With HSE06, we obtain for LuSiNO2 (space group Imma) a calculated smallest direct gap of 3.677 eV and a median energy of the optical transitions of 10.73 eV.

With r²SCAN+rVV10, we obtain for H4GeNCl3 (space group R3) an onset of strong absorption (10 per μm) of 3.023 eV, a reflectance at 589 nm of 12.10 %, a refractive index at 589 nm of 2.067, an extinction coefficient at 589 nm of 0.000, a refractive index at 193 nm of 1.871 and an extinction coefficient at 193 nm of 0.591.